DFT results

HSE06+SOC run on Cs2HfBrI5 (I4mm), neutral Hf interstitial, 36-atom cell (remark: doubtful: the moment doesn't fit the electron count, so bands are partly filled on this k-mesh) finished: calculated widest band gap in the vicinity of the Fermi level = 0.779 eV, net spin magnetisation per cell = 1.875 μ_B, maximum local spin moment = 0.609 μ_B, magnitude of the largest atomic orbital magnetic moment = 0.211 μ_B
DFT-PBEsol run on Sc5CSe4 (I4/m), neutral Sc interstitial (Sc_{i}), calculated in a cell of 30 atoms finished: N(E) within ~0.4 eV of EF = 0.479 states/eV per atom
DFT-PBEsol run on Sc5Au4In (P4/mmm), (110) face, 9.5 Å slab finished: work function = 3.80 eV
MS-PBEl run on La2PtAuZn4 (Amm2), Co dopant on a Pt site (Co_{Pt}), on 1 of 4 sublattice sites finished: N(E) within ~0.4 eV of EF = 0.538 states/eV per atom